We ran GW (G0W0 from r2SCAN) on majindeite (Mo3Mg2O8) (start: r²SCAN) and found that its calculated electronic band gap is 3.2 eV.
When Ga2Hg3S6 in No. 4 is calculated with r²SCAN, the crystallographic density D_x is 5.94 g/cm3 and the E_compound − E_competing phases is 27 meV/atom.